When C1 Ca1 N2 (R-3m) (+1.5% equibiaxial strain in (0001)) is calculated with WC, the minimum optical phonon frequency ω_min at the Γ point (imaginary modes negative) is 254.2 cm-1.
Experimentally, ZnSe (F-43m) has a band gap of 2.8 eV (cubic). When zinc-blende ZnSe (F-43m) is calculated with r²SCAN, the theoretical min. direct gap is 1.866 eV.